First-principles data

formula & symmetry & system & theory & remark & result \\
\hline
cubic CuGaRhTa & F$\bar{4}$3m & (110) surface, 8.6-Å-thick slab & r2SCAN meta-GGA & - & surface energy γ 2.0 J/m² \\
ScPdSn & P-62c & Cd substituting for Pd (10-fold site), 1 in 12 & DFT (PBEsol) & doubtful & DOS within ~0.4 eV of E$_F$ 0.387 states/eV per atom \\
orthorhombic Li$_4$O$_4$Sn & Cmcm & - & DFT (PBEsol) & - & total (electronic + ionic) dielectric constant 7 \\
triclinic S$_3$Se$_5$ & P1 & - & HSE06+D3(BJ) & doubtful: it includes the strain energy of another functional's geometry & formation energy from the elements 0.1 eV/atom \\
orthorhombic Al$_9$TaTi$_2$ & Fmmm & neutral aluminum monovacancy (VAl) (site 2 of 4), simulation box of 36 atoms & r2SCAN meta-GGA & - & mean outward relaxation of the nearest neighbours around the defect -0.037 Å; maximum host-atom displacement Δr$_{max}$ 0.141 Å \\
cubic Co$_3$Pd & Pm$\bar{3}$m & - & v2-sregTM & - & DOS within ~0.2 eV of E$_F$ 0.834 states/eV per atom; average v$_F$ 3.288 10⁵ m/s; spin polarization near the Fermi level -68.77 %; largest single-site spin moment (m$_{max}$) 1.870 μB \\
orthorhombic Ac$_2$FeN$_3$ & Immm & ruthenium atom occupying an iron lattice site (RuFe), 1-in-6 replacement & r2SCAN meta-GGA & - & lattice parameter a 3.882 Å; b lattice parameter 3.875 Å; c-axis length 13.17 Å; average distance from the impurity site to the 4 nearest atoms 2.064 Å; lattice volume change on a per-atom basis 0.481 % \\
Ta3W2Mo & Pm & neutral Ta vacancy (next to 5 Ta and 3 W), 36-atom cell & optB88-vdW & - & DOS within ~0.4 eV of E$_F$ 0.763 states/eV per atom \\
cubic Ba$_3$Pd$_4$Zn$_4$ & I$\bar{4}$3m & - & DFT-LDA & - & DOS within ~0.4 eV of E$_F$ 0.566 states/eV per atom \\
beta-TaNO & P21/c & Sb substituting for N, 1 in 16 & DFT (PBEsol) & doubtful: the cell isn't fully relaxed & ΔE$_{sub}$ 9.0 eV \\
triclinic N$_8$NbO$_4$Si$_7$ & P1 & far configuration & HISS & doubtful: it includes the strain energy of another functional's geometry & pairwise interaction energy ΔE$_{int}$ (positive = repulsive) -0.445 eV \\
orthorhombic Al$_2$B$_2$Co$_3$ & Cmmm & (100) surface, 5.8-Å-thick slab & BEEF-vdW & doubtful: the cells may differ in a second way, such as a distortion that only some of them made, so their differences needn't come from the stated change & work function 4.7 eV \\
tetragonal AgAlSiTe$_4$ & I$\bar{4}$ & neutral tellurium-on-silver antisite (TeAg), simulation box of 35 atoms & DSH & - & calculated widest gap in the density of states around E$_F$ 0.891 eV; calculated HOMO-LUMO gap 0.891 eV; net μ$_{spin}$ per cell 1 μB; largest single-site spin moment (m$_{max}$) 0.356 μB \\
tetragonal AsF$_2$OSbSr$_2$Ti$_2$ & I4mm & (100) surface, 6.1-Å-thick slab & HSE06 hybrid DFT & - & DOS within ~0.2 eV of E$_F$ 0.206 states/eV per atom \\
tetragonal Al$_4$Co$_2$TaTi & P4mm & neutral titanium monovacancy (VTi), 32 atoms per supercell, pure elements as reference & r2SCAN+rVV10 & - & E$_{form}$ 3.2 eV \\
trigonal Ge$_2$Ir$_3$Sc$_3$Si & P31m & neutral iridium monovacancy (VIr), simulation box of 27 atoms & optB88-vdW & - & DOS within ~0.4 eV of E$_F$ 0.426 states/eV per atom \\